First-principles data

At the optPBE-vdW level, orthorhombic Ti2FeIr2CuGa2 [I222, #23] (remark: doubtful: it includes the strain energy of another functional's geometry) shows a relative energy taking the P-4m2 atomic ordering with 100% unlike-species pairs as zero of 12.43 meV/atom.